DFT results

compound, symmetry, theory, calculated DD-RSH-CAM minimum direct gap minus fundamental gap [eV]
hexagonal BCl3, P6_3/m, DD-RSH-CAM, 0.45
monoclinic NbLi5O5, C2/m, DD-RSH-CAM with spin-orbit coupling, 0.18
orthorhombic CdP2, -, DD-RSH-CAM with spin-orbit coupling, 0.34
chalcopyrite CdSiAs2, -, DD-RSH-CAM with spin-orbit coupling, 0.00
monoclinic SiBrCl2, C2/m, DD-RSH-CAM with spin-orbit coupling, 0.00